First-principles data

Formula, Space group, Theory, Energy of formation [eV per atom], expt.
antifluorite lithium telluride, "Fm-3m, No. 225", r2SCAN, -1.20, formation enthalpy -85 kcal/mol (298 K)
BeSO4, I-4, r2SCAN+rVV10, -2.02, "formation enthalpy -288.05 kcal/mol (α, 298 K)"
Na2Zn3Se4O12, "C2/c, No. 15", PBEsol, -1.24, -
Ca4GdO(BO3)3, Cm, BLYP, -3.15, -
xenotime yttrium orthophosphate, "I4_1/amd, No. 141", PBEsol, -3.12, -
InTiPd2, "Fm-3m, No. 225", revTPSS, -0.62, -
orthorhombic Ni4B3, -, LDA, -0.35, "formation enthalpy -179.1 kJ/mol, or -0.2652 eV/atom (orthorhombic, 298 K)"
europium hexaboride, "Pm-3m, No. 221", HSEsol, -0.49, -